We ran LDA on Al2Ru (space group P4/mmm) (remark: doubtful: it includes the strain energy of another functional's geometry) and found that its enthalpy of formation is -0.48 eV/atom.
We ran PBEsol+DMFT on Ni2LaMgSb2 (space group P-3m1) and found that its theoretical bandgap energy is 0.00 eV.
When HgGaAlS3Se (space group P1) (-1% biaxial strain in the (010) plane) is calculated with GGA-PBEsol, the E(ε) − E(0) is 1.108 meV per atom and the average in-plane stress (σxx + σyy)/2 (tensile > 0) is -0.782 GPa.
When Mn3Be3Se4Te2 (space group P3m1) is calculated with GGA-PBEsol (remark: not the ground state), the net magnetization is 1.08 Bohr magnetons per atom.